{"compound": "hexagonal Sb3Te4", "space_group": "P63/m, No. 176", "method": "DFT-HSE06", "calculated E_gap [eV]": 0.00}
{"compound": "tetragonal VTaCu6Te8", "space_group": "P-4m2, No. 115", "system": "+3% biaxial strain in the (110) plane", "method": "DFT-HSE06", "atomic volume [Å3/atom]": 28.1}